First-principles data

compound & case & functional & remark & defect level (-1/-2) above EV of a-La₂O₃ [eV] \\
\hline
V_O defect in the interface region of a-La₂O₃ on a-HfO₂ & distance to interface 1 = 0.5 Å, in a-HfO₂, nearest neighbors 2 × Hf, 2 × La & r²SCAN & one site in one model; one charge is only metastable; the glass itself may hold the carrier; the same calculation in HSE06 missed its lab check & 3.75 \\